beta-NNbO, (010) biaxial strain, ε_∥ = +1.5%, ε_⊥ = 0 by r2SCAN -> energy relative to the unstrained structure 8.305 meV per atom, mean in-plane normal stress in the tension-positive convention 7.975 GPa
ZnS (space group R3m), +4.5% biaxial strain in the (0001) plane by r2SCAN -> energy relative to the unstrained structure 36.69 meV per atom, mean in-plane normal stress in the tension-positive convention 6.245 GPa